tantalum(II) oxide (TaO) [#221] by r²SCAN -> tantalum 5d occupation number per atom 3.4, occupied Ta 5d band center relative to the Fermi level -3.92 eV, oxygen 2p occupation number per atom 4.9, occupied O 2p band center relative to the Fermi level -7.69 eV
La4Ru2Ag3 [#15] by r²SCAN -> ρλ along the worst axis 41.1 ×10⁻¹⁶ Ω m²
La5Mg4Ga4 [#87] by r²SCAN -> PDOS(E_F) of lanthanum 5d orbitals per eV per atom of La 0.95, PDOS(E_F) of lanthanum 4f orbitals per eV per atom of La 0.089, PDOS(E_F) of gallium 4s orbitals per eV per atom of Ga 0.023, PDOS(E_F) of gallium 4p orbitals per eV per atom of Ga 0.46
LuBiO4 [C2/c] by r²SCAN -> bismuth 6p occupation number per atom 1.1, centre of gravity of the occupied Bi 6p states with respect to the top of the valence band -4.03 eV, oxygen 2p occupation number per atom 4.9, centre of gravity of the occupied O 2p states with respect to the top of the valence band -2.13 eV
Pd2AgSe [Cmcm] by r²SCAN -> real part of the dielectric function at 633 nm -3.1, imaginary part of the relative permittivity at 633 nm 14
C10H13AgO2S2 [#2] by r2SCAN+rVV10 -> C44 8.3 GPa, C55 4.9 GPa, C66 5.3 GPa, C14 -3.6 GPa, C15 -1.3 GPa, C16 1.6 GPa
TlAgNpBr6 [#163] by r2SCAN+U -> E_hull 15 meV atom⁻¹, density 5.17 g/cm^3
SrEuBr2F2 [#99] by r2SCAN+rVV10 -> m_e* 0.56 m_0
ScTaAl2 [#123] by r²SCAN -> magnitude of m_s(Sc) with SOC 0.37 Bohr magnetons
MnPd6Cu [#225] by r²SCAN -> NN Mn–Pd separation 2.74 Å, NN Pd–Cu separation 2.74 Å
Ti2MnIn [#123] by r²SCAN -> enthalpy of formation -0.20 eV atom⁻¹
Ba2Ni4Ga3Sn [#115] by r²SCAN -> reflectance at 450 nm 43 %, reflectance at 550 nm 56 %, reflectance at 633 nm 61 %, reflectance at 650 nm 62 %
Ba6Bi2Al12O27 [#146] by r²SCAN -> E_hull 0.0 meV atom⁻¹, cohesive energy 6.02 eV atom⁻¹, density 4.68 g/cm^3, formation energy E_f calculated with spin–orbit coupling (SOC) -3.095 eV atom⁻¹
In4Ge [#12] by r²SCAN -> rigidity modulus 7.9 GPa, Young's modulus E 22.3 GPa, Poisson's ratio σ 0.42, density 7.01 g/cm^3, bulk modulus −V(∂P/∂V) 43.6 GPa, universal anisotropic index 1.5
CsSb(AsO4)2 [#147] by r2SCAN shifted to the HSE06 gap -> RI (long-wavelength limit) 1.69, ion-clamped dielectric constant 2.86, refractive index at a wavelength of 589 nm 1.71, birefringence in the long-wavelength limit 0.046, Δn at 589 nm 0.051, Abbe value 41
HoPSeS3 [#2] by r2SCAN+rVV10 -> effective mass of electrons in the layer plane 0.66 m_0, n-type DOS effective mass 1.4 m_0, N_c at 300 K 4.4e+19 cm^-3, spacing of the two lowest CBs 0.61 eV, effective mass of holes 2.7 m_0, hole mass m_h along the layers 2.4 m_0
C2H6K3O8P [P-1] by r2SCAN+rVV10 -> potassium 3p occupation number per atom 6.0, centre of gravity of the occupied K 3p states with respect to the top of the valence band -11.08 eV, hydrogen 1s occupation number per atom 0.5, centre of gravity of the occupied H 1s states with respect to the top of the valence band -5.65 eV, carbon 2p occupation number per atom 2.2, centre of gravity of the occupied C 2p states with respect to the top of the valence band -5.21 eV
Pt3Ge [#12] by r²SCAN -> platinum 5d occupation number per atom 9.0, occupied Pt 5d band center relative to the Fermi level -3.57 eV, germanium 4s occupation number per atom 1.5, occupied Ge 4s band center relative to the Fermi level -9.75 eV, germanium 4p occupation number per atom 2.6, occupied Ge 4p band center relative to the Fermi level -5.57 eV
RbNaPuS3 [#11] by r2SCAN+rVV10 -> centre of gravity of the occupied S 3p states with respect to the top of the valence band -1.74 eV
WFe4Al [#216] by r²SCAN -> wavelength of the reflectance dip 600 nm, reflectance at the dip minimum 55 %
Fe2Rh3Pt2 [Cmmm] by r²SCAN -> enthalpy of formation -0.12 eV atom⁻¹
C22H20Ag2F6N4O6S2 [P-1] by r2SCAN+rVV10 -> mean atoms-in-molecules (AIM) charge on F -0.68 e
CaY2Pd4Ga2 [C2/m] by r²SCAN -> real part of the dielectric function at 633 nm -7.3, imaginary part of the relative permittivity at 633 nm 10
MgMo2O7 [P21] by r²SCAN -> density 3.43 g/cm^3